{"formula": "In2GeTe(110) surface", "sg": "I-42d", "case": "4.5 Å thin film", "xc": "r2SCAN meta-GGA", "electron affinity [eV]": 3.68}
{"formula": "Sr3GeO", "sg": "Imma", "case": "As(Ge) center, sublattice concentration 1/8", "xc": "r2SCAN meta-GGA", "lattice constant a [Å]": 7.118, "lattice constant b [Å]": 10.06, "lattice constant c [Å]": 7.156, "mean distance from the doped site to its 12 nearest neighbours [Å]": 3.598, "change in volume per atom [%]": -0.398}
{"formula": "Ti3Sb", "sg": "I4/mmm", "case": "neutral O(i) center, 36-atom simulation cell, Ti-rich chemical potentials", "xc": "DFT (PBEsol)", "formation energy [eV]": -5.00}
{"formula": "Zn2Pu", "sg": "Fd-3m", "xc": "r2SCAN meta-GGA", "remark": "doubtful: it includes the strain energy of another functional's geometry", "formation energy [eV/atom]": -0.29}
{"formula": "Al4Fe3", "sg": "I4/mmm", "xc": "r2SCAN meta-GGA", "density of states within about 0.2 eV of the Fermi level [states/eV per atom]": 0.388, "spin polarisation near the Fermi level [%]": 12.94, "largest spin moment on one atom [μB]": 2.259}
{"formula": "Al4Ag6Ni5Cu", "sg": "Fmm2", "xc": "MACE-MPA-0 (machine-learned potential)", "transverse speed of sound in a polycrystal [km/s]": 2.085, "elastic Debye temperature [K]": 287.7}
{"formula": "TeSO4", "sg": "Ima2", "xc": "r2SCAN meta-GGA", "calculated band gap [eV]": 3.53}
{"formula": "Mg2SiO4", "sg": "Fd-3m", "case": "Te substituting for Mg, 1 in 8", "xc": "HSE06 hybrid DFT", "substitution energy [eV]": 8.30}